Calculations on EtOH adsorbed on bare θ-TaN(0001), ending in Ta (coverage 1.12 per nm², intact) with vdW-DF2 (remark: the surface is metastable, as it has a lower form; at best metastable, as a reacted form is lower in r2SCAN+rVV10) yield a d_min(O_ads-Ta_surf) of 2.26 angstrom.